- Cu2SiS3 in Imm2, (100) surface, 10.9 Å film: r2SCAN+D4 surface energy σ 0.5 J m-2
- Ag2SnSe3 in No. 43, (010) facet, 12.8 Å thick film: GGA-PBEsol surface energy σ 0.3 J m-2